Simulation summary

1. InGaZnO4 with an amorphous structure, O atom (of a hydroxyl; neighbours Ga at 1.96 Å (which has 5 O), Zn at 2.07 Å (5 O), In at 2.55 Å (5 O); H at 1.000 Å; 1.0 Å from the defect) at interstitial H (charge -1; as a hydroxyl; nearest metals Ga at 2.6 Å, Zn at 2.6 Å, Zn at 2.8 Å, In at 2.9 Å and In at 3.1 Å): LAK on r²SCAN geometries (remark: such values missed their lab check; a learned potential made the glass; metals trap two of the electrons, and in HSE06 such forms are almost never as stable as charge +1) C_Q(¹⁷O) -4.41 MHz, electric-field-gradient (EFG) asymmetry η 0.67
2. Si0.5Ge0.5(100)-(2×1) with its dimer atoms each bearing one H, etch step (*Ge)(*Si)SiF2 + HF(g) → (*Si)SiF3 + *GeH (HF breaking the Si-Ge back bond; once the site has reacted with 1 HF), Si site with initial bonds d(Si–F) = 1.60 and 1.60 Å, d(Si–Si) = 2.35 Å, d(Si–Ge) = 2.38 Å, A_cell = 1.22 nm²: transition-state theory on r²SCAN+rVV10 (remark: this method missed its lab check on barriers; one random arrangement of the alloy) log10 of the rate per vacant site in s⁻¹ for barrier crossing from the gas phase, 1 Torr and 25 °C -14.6, log10 of the rate per vacant site in s⁻¹ for barrier crossing from the gas phase, 1 Torr and 250 °C -7.1, log10 of the rate per vacant site in s⁻¹ for barrier crossing from the gas phase, 1 Torr and 600 °C -3.0, log10 k_ads→TS (s⁻¹) at 25 °C, adsorbed state as reactant -8.4, log10 k_ads→TS (s⁻¹) at 250 °C, adsorbed state as reactant 0.2
3. I⁻ formation from gas-phase IO by electron attachment with loss of atomic O: B2GP-PLYP-D3(BJ)//ωB97X-D3(BJ) (remark: not checked against measurements) Eth (thermochemical, 0 K) -0.88 eV
4. RuAl (ruthenium monoaluminide) [Pm-3m, #221], freestanding 1.9 nm (110) film, 9 atomic planes, ordered array of 7.9 H adatoms per nm² on the upper surface, at 300 K, current flow in the [1-10] direction: DFT-r2SCAN (remark: not checked against measurements; a slightly lower magnetic state may exist) ballistic conductance per unit width G/W 21.3 G₀/nm, ballistic conductance per unit cross-sectional area 0.869 ×10¹⁵ S/m², ballistic conductance per area normalized to the bulk value 0.638, fraction of bulk conductivity at the same constant scattering time 0.528
5. tBuCOOH adsorbed on bare monoclinic WO3(001), coverage 0.92 per nm², intact: rev-vdW-DF2//r²SCAN+rVV10 adsorption energy (negative if bound) -1.29 eV
6. CoP3 (cobalt triphosphide) [Im-3, #204]: rev-vdW-DF2 (remark: not checked against measurements) formation energy (from solid Co and black phosphorus) -0.54 eV/atom
7. surface reaction CHCHC_ads → CHC_ads + CH_ads over Mo(110): r²SCAN+rVV10//rev-vdW-DF2 (remark: the same calculation in rev-vdW-DF2 missed its lab check) reaction barrier measured from the adsorbed reactant 0.37 eV
8. gas-phase DEA channel NCl3 + e⁻ → NCl2⁻ (as loosely bound fragments) + Cl: B2GP-PLYP-D3(BJ)//ωB97X-D3(BJ) (remark: not checked against measurements) Eth (thermochemical, 0 K) -0.77 eV
9. m-hafnium(IV) oxide, Rh_i, N↑ − N↓ equivalent to 0 μB at q = +3 and 1 μB at q = +2: DFT-r2SCAN (remark: a lower electronic state was found; from an extrapolated curve; such barriers missed their lab check, and real ones can be far lower) classical barrier for electron capture at charge state +3 (configuration-coordinate diagram) 0.74 eV
10. substitutional Al on the Hf site with a paired O vacancy at the 180° domain boundary on the (010) plane in polar Pca2₁ Hf0.5Zr0.5O2, wall retaining the tetragonal pattern and polar-layer alignment and moving with O kept inside its cation tetrahedron, layer-by-layer cation order along [001], q = +1, defect at reduced coordinates (0, 0, 0) and (0.25, -0.25, 0.25) of the nonpolar parent structure, 3-fold oxygen site, 53 Å² of wall per defect: PBEsol on r²SCAN+rVV10 geometries (remark: not checked against measurements) domain-wall motion barrier without the defect, for the same wall area 0.127 eV
11. dissociation of adsorbed MoOBr3 into MoOBr2* and Br* on Si-terminated Mo3Si(110): optB88-vdW//rev-vdW-DF2 (remark: this method puts whole depositions too far uphill) ΔrE for separately adsorbed species -0.22 eV
12. Al2Sc [Fd-3m, #227], scandium atoms randomly occupying aluminum lattice sites, 9% of Al sites, equivalent to 5.9 per 100 total lattice sites: DFT-PBEsol DOS at EF 0.71 states/(eV atom)